First-principles data

When melt-quenched amorphous Ge₂₉Si₂₁Ga₈Te₄₂ is calculated with r2SCAN with HSE06's shift (remark: a learned potential made the glass), the refractive index (1550 nm) is 4.008.
We ran r2SCAN with HSE06's shift on melt-quenched amorphous Sb₃₀Ge₂₀In₂₀Se₃₀ (remark: a learned potential made the glass) and found that its refractive index (1550 nm) is 4.958.
When melt-quenched amorphous In₁₈Te₆₉Se₁₃ is calculated with r2SCAN with HSE06's shift (remark: a learned potential made the glass), the refractive index (1550 nm) is 4.396.
When melt-quenched amorphous Sb₃₅As₅Se₆₀ is calculated with r2SCAN with HSE06's shift (remark: a learned potential made the glass), the refractive index (1550 nm) is 3.215.
When amorphous Ge36Se32Te32 is calculated with r2SCAN with HSE06's shift (remark: a learned potential made the glass), the refractive index (1550 nm) is 3.308.
We ran r2SCAN with HSE06's shift on melt-quenched amorphous Ge₂₂Se₅₀Te₂₈ (remark: a learned potential made the glass) and found that its refractive index (1550 nm) is 2.829.
When melt-quenched amorphous Ge₁₀Se₆₀Te₃₀ is calculated with r2SCAN with HSE06's shift (remark: a learned potential made the glass), the refractive index (1550 nm) is 3.267.
We ran r2SCAN with HSE06's shift on melt-quenched amorphous Ge₄₇Sb₂₃S₃₀ (remark: a learned potential made the glass) and found that its refractive index (1550 nm) is 4.530.
We ran r2SCAN with HSE06's shift on melt-quenched amorphous As₅₀P₈Se₄₂ (remark: a learned potential made the glass) and found that its refractive index (1550 nm) is 3.161.
When melt-quenched amorphous Sb₂₈Ge₁₀Se₅₇Te₅ is calculated with r2SCAN with HSE06's shift (remark: a learned potential made the glass), the refractive index (1550 nm) is 3.018.
When melt-quenched amorphous Ge₂₉As₂₂Te₄₉ is calculated with r2SCAN with HSE06's shift (remark: a learned potential made the glass), the refractive index (1550 nm) is 4.377.
When amorphous Sb39Ag5Se56 is calculated with r2SCAN with HSE06's shift (remark: a learned potential made the glass), the refractive index (1550 nm) is 3.360.
When melt-quenched amorphous Ga₂₇Ge₁₈Se₅₅ is calculated with r2SCAN with HSE06's shift (remark: a learned potential made the glass), the refractive index (1550 nm) is 2.880.
We ran r2SCAN with HSE06's shift on melt-quenched amorphous Si₃₁S₄₃Se₂₆ (remark: a learned potential made the glass) and found that its refractive index (1550 nm) is 1.956.
We ran r2SCAN with HSE06's shift on melt-quenched amorphous Ge₃₀As₂₀Te₃₇S₁₃ (remark: a learned potential made the glass) and found that its refractive index (1550 nm) is 3.968.
We ran r2SCAN with HSE06's shift on melt-quenched amorphous Sb₂₁Ag₁₅Te₅₆Se₈ (remark: a learned potential made the glass) and found that its refractive index (1550 nm) is 4.828.